effenbergerite (BaCuSi₄O₁₀); r2SCAN; magnetization M: 0.06 Bohr magnetons per atom
PdSe (P4₂/m), Pd_Se–Se_Pd double antisite, charge: 0; r2SCAN (remark: ends as another defect, in which an exchanged atom lies far from the site that it was given); E_f (close antisite pair): 2.77 eV
FeSiO3 (C2/c), (110) surface, ending in O over Fe; r²SCAN+U; γ_surf: 0.81 J m⁻²
YGaO3 (C2/c), (100) surface, ending in Ga over O and 2 O, from the bulk band edges; HSE06; E_vac − E_VBM: 8.63 eV
SrTiO₃ (R3̄c), aluminum substituting for titanium (Al_Ti), in the growth limit that most favours this defect; r²SCAN with HSE06 band edges (remark: further charges may be stable; By its imaginary polar vibration the perfect crystal would distort at 0 K, and these numbers are for the undistorted form); formation energy (charge -1, Fermi level at VBM): 1.47 eV
CuMg₇O₈ (P4/mmm), (101) slab, Mg₂O₂ termination above Mg₂O₂ and CuMgO₂; r2SCAN; electron work function: 3.63 eV
TaFeRu2 (Fm-3m), (111) surface, ending in Ru over Ta; r2SCAN; electron work function: 4.32 eV
ordered Mg₀.₅Cd₀.₅Te (Pmn2₁), cadmium on the tellurium site (Cd_Te), at (0, 0.08, 0.37), Wyckoff 2a; r²SCAN+rVV10 with HSE06 band edges (remark: further charges may be stable); zero-phonon line for hole capture in charge state 0: 1.19 eV; lattice relaxation energy for hole capture by the 0 charge state: 0.57 eV; Eem (radiative h⁺ capture, initial charge 0): 0.61 eV; free-to-bound emission linewidth at room temperature (hole capture in charge state 0): 0.41 eV